First-principles data

Within r2SCAN, ScAgPdIn in I-4m2 (on the lattice of ScIrPdIn) is found to have a DOS near E_F (about ±0.2 eV) of 0.471 states/eV per atom and an avg. Fermi velocity v_F of 5.087 10⁵ m/s.

Within LDA, B3 In1 P1 Sb3 in Pmm2 is found to have a calculated VBM–CBM gap of 0.00 eV.